First-principles data

Crystal & Method & Work of separation without relaxation [J m-2] & Vertical separation d$_{z}$ at the interface [Å] & Work function Φ of the contact [eV] & Change in E$_{vac}$ after adding the 2D layer [eV] \\
\hline
single-layer HfSe$_{2}$ on a HfTe$_{2}$ electrode & r2SCAN+rVV10 & 0.242 & 3.544 & 4.829 & 0.190 \\